Simulation summary

* polar orthorhombic (Pca21) ZrO<sub>2</sub> with Sc on 12.5% of the cation sites and W on 6.25% of the cation sites, no applied stress, one SQS realization with cell contents Zr<sub>26</sub>Sc<sub>4</sub>W<sub>2</sub>O<sub>64</sub>: GGA-PBEsol (remark: not checked against measurements) average ion-clamped dielectric constant ε<sub>∞</sub> 5.61
* silicon, S-Sn pair (SSi–SnSi), S = 1/2 center, net charge +1, symmetry ~C3v: r2SCAN on HSE06 geometries (remark: probably depends on the cell's size) total net spin on sulfur atoms 0.04 electrons, total net spin on silicon atoms 0.90 electrons, total net spin on tin atoms 0.06 electrons
* MgZnO2 (Pmc21) with In on 6.25% of the Zn sites (1.3×10²¹ cm⁻³), ordered alloy, periodic array of neutral dopants, at the undoped r2SCAN lattice, no spin-orbit coupling: HSE06 on r2SCAN geometries (remark: not checked against measurements) folding-corrected band slope dE/dk at the Fermi surface relative to the undoped band's 1.01, unfolded spectral weight at the Fermi level 80 %, In contribution to the band at the Fermi level 18 %, band weight on replaced host atom (undoped, at FS) 1.9 %
* reaction Rh(MeCp)(chd)* → Rh(cyclo[CH2CHCHCHCHCH])(MeCp)* + H* on Rh(211) precovered with 1.7 (MeCp) per nm², 1.78 nm² cell, chd: 1,3-cyclohexadiene: r2SCAN+rVV10//rev-vdW-DF2 (remark: the same calculation in rev-vdW-DF2 missed its lab check on clean surfaces' barriers; the layer has a lower arrangement that the search missed; the barrier may be too high, as the path starts above the reactants' lowest state; the saddle has no imaginary mode on a rigid slab; DFT didn't follow the whole path; the slab's lower magnetic state isn't used) transition-state energy referenced to the vapour-phase reactant -2.12 eV